Calculated properties

We ran r²SCAN ΔSCF on r²SCAN+rVV10 geometries on a surface Ti atom (bonded to 5 N, and to N of the adsorbate; 0.1 Å above the adsorbate-free surface's top heavy atom) beside the adsorbed product of the step HfCp(NMe2)3 → Hf(C5H5)(NMe2)2* + NMe2* on TiN(100) (clean surface) (0.86 nm⁻² coverage) (remark: its lab check passed, but had no case like this; the program warned about the relaxation's electronic state; its calibration, in a metal, may not carry over; the product may have lower forms) and found that its titanium 2p3/2 electron binding energy below the Fermi level after calibration against a single experimental peak is 455.23 eV.
We ran RPBE ΔSCF on r²SCAN+rVV10 geometries on a surface Ti atom (bonded to H and 8 Si, and to C of the adsorbate; level with the adsorbate-free surface's top heavy atom) beside intact adsorbed AlEt3 on bare TiSi2 (001) substrate (C54 phase) (0.64 nm⁻² coverage) (remark: its lab check passed, but had no case like this; the thin slab distorts; the surface is metastable, as it has a lower form; its calibration, in a metal, may not carry over) and found that its titanium 2p3/2 electron binding energy below the Fermi level after calibration against a single experimental peak is 453.89 eV.
When a Ti atom (bonded to 1 O at 1.95 Å, 4 N at 2.04 to 2.26 Å and 1 C at 2.08 Å; bonded to the added C; in the electrode's outer plane) at C on N's site (in the electrode's outer plane) in a stack of TiN(001)/m-HfO2(010)/TiN(001) (+3.7 O/nm²) is calculated with PBEsol ΔSCF on r²SCAN geometries (remark: atoms' shifts narrowly missed their lab check; one small model of the interface), the Ti 2p3/2 CEBE (zero at EF, scale calibrated to one measured line) is 456.06 eV, the EB(Ti 2p) − mean EB(Ti 2p, defect-free electrode interior) is 0.63 eV, the Ti 2p core-level shift in the initial-state approximation, relative to the average for atoms inside the electrode in the absence of the defect is 0.52 eV and the screening contribution to the Ti 2p binding-energy shift, referenced to the average inside the electrode of the defect-free stack is 0.11 eV.